| Formula | Symmetry | System | Method | Remark | Heat of formation [eV/atom] |
|---|---|---|---|---|---|
| intermetallic Ti4Co | I4/m | - | DFT (r2SCAN) | - | -0.12 |
| Cu2Hf2P2SiSn | P-4m2 | - | MS1 | doubtful: it includes the strain energy of another functional's geometry | -0.47 |
| intermetallic Rh6IrPt | P4/mmm | superlattice, 1/1 stacking | PET-MAD-S 1.6 (machine-learned potential) | - | -0.04 |
| Y6PdPtZn4 | Pmmm | 2 + 2 superlattice | PET-OMat-S (machine-learned potential) | - | -0.62 |
| intermetallic TiGaRuIr | F-43m | superlattice, 1/1 stacking | optB86b-vdW | doubtful: it includes the strain energy of another functional's geometry | -0.79 |
| CsKRbAu3As2 | R3m | 1 + 1 superlattice | DFT (LDA) | doubtful: it includes the strain energy of another functional's geometry | -0.45 |
| LiTlBr2Cl2 | Cm | 1 + 1 superlattice | DFT (LDA) | - | -1.25 |
| Ag2AlCl6FeI2 | P1 | superlattice, 1/1 stacking | DFT (PBEsol) | - | -0.84 |